Formula  Symmetry  System  Functional  Remark  Result
NiAsO4  I41md, No. 109  (110) surface plane, 13.2 Å film  HSE06  -  electron affinity 7.34 eV
MgNi4As2  P42/mnm  (001) surface, 3.7 Å film  r²SCAN+rVV10  -  surface energy 1.63 J/m2
MoRu2  -  thin film exposing the (0001) face, about 13 Å thick, with Fe for the outermost Ru  LDA  -  calculated band gap 0.00 eV
Y2SnN  P63/mmc, No. 194  (11-20) surface plane, 8.7 Å film  LDA  -  calculated band gap 0.00 eV
Fe3Co4Ni5  P-4m2, No. 115  -  r2SCAN  -  density of states within about 0.4 eV of the Fermi level 0.656 states/eV per atom; spin polarisation near the Fermi level -61.00 %; largest spin moment on one atom 2.963 μB
TiPdNiAl  F-43m, No. 216  -  PBEsol  -  volume 13.6 Å³/atom
ScCu2Si  Cmcm, No. 63  -  PET-MAD-S 1.6 (machine-learned potential)  -  volume 14.5 Å³/atom
YCuSi  Pmmm, No. 47  Sb atom occupying a Si lattice site (Sb_Si), 1 in 8  r2SCAN  -  density of states within about 0.4 eV of the Fermi level 0.442 states/eV per atom
YIrZn4  F-43m, No. 216  neutral vacant Ir site (Va_Ir), 24-atom cell  HSE06  doubtful  net spin moment of the cell 0.250 μB; largest spin moment on one atom 0.019 μB
Cd2HgS2Se  Imm2, No. 44  (010) surface plane, 8.4 Å film  PBEsol  -  surface energy 0.32 J/m2
SrMg2Ag  Cmcm, No. 63  (001) surface plane, 12.6 Å film  HSE06  -  calculated band gap 0.00 eV
molybdenum pentafluoride  C2/c, No. 15  neutral interstitial Ar (Ar_i), 36-atom cell  PBEsol0  -  calculated widest gap near the Fermi level 1.585 eV; calculated gap between filled and empty levels 0.712 eV; net spin moment of the cell 6 μB; largest spin moment on one atom 1.130 μB